compound  symmetry  functional  result  measured
A15 Nb3Sb  -  r2SCAN meta-GGA  unscreened plasma frequency 2.4 eV; root-mean-square Fermi velocity 0.36 ×10⁶ m/s; spin-summed density of states at the Fermi energy 0.31 per eV per atom; electron–phonon mass-enhancement parameter λ 0.35; λtr 0.35; phonon energy at which the cumulative transport electron-phonon coupling reaches half its total 21 meV  electron–phonon coupling constant = 0.3 (A-15, average over Fermi surface, heat capacity)
Ca4PtGa3 intermetallic  Pmm2, no. 25  PBEsol + spin-orbit coupling  unscreened plasma frequency 3.4 eV; root-mean-square Fermi velocity 0.41 ×10⁶ m/s; spin-summed density of states at the Fermi energy 0.64 per eV per atom; electron–phonon mass-enhancement parameter λ 0.40; λtr 0.51; phonon energy at which the cumulative transport electron-phonon coupling reaches half its total 9.3 meV  -
HP-LaPtSn  -  r2SCAN meta-GGA  unscreened plasma frequency 2.1 eV; root-mean-square Fermi velocity 0.39 ×10⁶ m/s; electron–phonon coupling-weighted log-average phonon energy ħω_log 9.6 meV; α²F(ω)/ω-weighted RMS phonon energy 11 meV; Eliashberg function moment 2∫ω α²F(ω) dω 21 meV²; energy below which phonons contribute 50% of the EPC constant λ 9.3 meV  -
LiLaSn2 intermetallic  Cmcm, no. 63  PBEsol + spin-orbit coupling  unscreened plasma frequency 2.9 eV; root-mean-square Fermi velocity 0.52 ×10⁶ m/s; electron–phonon coupling-weighted log-average phonon energy ħω_log 8.5 meV; α²F(ω)/ω-weighted RMS phonon energy 13 meV; Eliashberg function moment 2∫ω α²F(ω) dω 60 meV²; energy below which phonons contribute 50% of the EPC constant λ 8.5 meV  -
ullmannite-type PdSbS  P213, no. 198  r2SCAN meta-GGA  unscreened plasma frequency 2.4 eV; root-mean-square Fermi velocity 0.37 ×10⁶ m/s; electron–phonon coupling-weighted log-average phonon energy ħω_log 18 meV; α²F(ω)/ω-weighted RMS phonon energy 23 meV; Eliashberg function moment 2∫ω α²F(ω) dω 140 meV²; energy below which phonons contribute 50% of the EPC constant λ 21 meV  -
gamma-Nb4N3  I4/mmm  r2SCAN meta-GGA  a-axis plasma energy 6.0 eV; ωp (E ∥ c) 4.4 eV  -
La2RhIrB2N2  P-4m2  r2SCAN meta-GGA  unscreened plasma frequency 3.7 eV; root-mean-square Fermi velocity 0.63 ×10⁶ m/s; spin-summed density of states at the Fermi energy 0.18 per eV per atom; electron–phonon mass-enhancement parameter λ 0.26; λtr 0.25; phonon energy at which the cumulative transport electron-phonon coupling reaches half its total 26 meV  -
Hf3C2N  P-3m1, no. 164  PBEsol + spin-orbit coupling  unscreened plasma frequency 5.4 eV; root-mean-square Fermi velocity 0.93 ×10⁶ m/s; electron–phonon coupling-weighted log-average phonon energy ħω_log 36 meV; α²F(ω)/ω-weighted RMS phonon energy 51 meV; Eliashberg function moment 2∫ω α²F(ω) dω 730 meV²; energy below which phonons contribute 50% of the EPC constant λ 52 meV  -